compound  symmetry  functional  remark  energy of mixing from Ag4AlGa and Pt4AlGa in the Pmc21 structure [meV/atom]
monoclinic Ag2Pt2AlGa  Pm  AM05  doubtful: it includes the strain energy of another functional's geometry  -63.27